{"compound": "NbO3Sr", "space_group": "R-3c", "system": "point defect Vac(Sr) (q = 0), 40-atom supercell, elemental reference states", "method": "HSE06 hybrid DFT", "remark": "doubtful: it includes the strain energy of another functional's geometry", "defect formation energy [eV]": 1.4}
{"compound": "CuNiP2Sr", "space_group": "I-4m2", "system": "(100) surface plane, 8.0 Å thick", "method": "HSE06 hybrid DFT", "remark": "doubtful: it includes the strain energy of another functional's geometry", "surface energy [J/m2]": 1.0}